When the F–La complex (F_{O}–La_{Hf}) in HfSiO4 (hafnium silicate) in No. 141 (Cs geometry, charge q = 0) is calculated with PBEsol at r2SCAN's lattice, the bond length F-Si (at the defect) is 1.654 Å.
When a surface F atom (bonded to Si of the adsorbate; 0.3 Å above the adsorbate-free surface's top heavy atom) beside reacted SiMe3Cl (split into C3H9FSi (with F from the slab, with no bond to the surface) and Cl (on In)) on fluorinated bixbyite In2O3(111) slab with 3.4 bridge-site F atoms per nm² of surface (θ = 0.56 nm⁻²) is calculated with r2SCAN+rVV10 (remark: other products may be lower), the bond length F-Si (to the adsorbate) is 1.66 Å.